Simulation summary

zircon (ZrSiO₄), Al substituting for Si (Al_Si) | HSE06 hybrid DFT | ε(0/+) − E_v 0.19 eV | E_c − ε(0/+) 6.26 eV | ε(-/0) − E_v 0.60 eV | E_c − ε(-/0) 5.85 eV
6H-ZnS (space group P63mc), Zn on S's site, site 2b at 1/3 2/3 0.96 | HSE06 hybrid DFT (remark: further charges may be stable) | ZPL position for hole capture by a center of charge +1 1.86 eV | reorganisation energy λ for hole capture by a centre of charge +1 0.61 eV | avg. phonon energy (h⁺ capture at q = +1) 25 meV | Huang–Rhys factor S (lower bound, hole capture, q = +1) 24.8 | classical barrier height E_b for nonradiative h⁺ capture at q = +1 0.64 eV | E_em (radiative h⁺ capture, initial charge +1) 1.25 eV
tetragonal iron aluminum silicide Fe₅Al₂Si(101) surface (space group I4/mmm), Fe termination above Si | r2SCAN meta-GGA | E_vac − E_F 4.02 eV
orthorhombic yttrium manganese sulfide Y₂MnS₄(130) surface (space group Cmc2₁), S termination above Y and S | r2SCAN meta-GGA | half the trace of the surface stress tensor (tensile positive) 1.2 N/m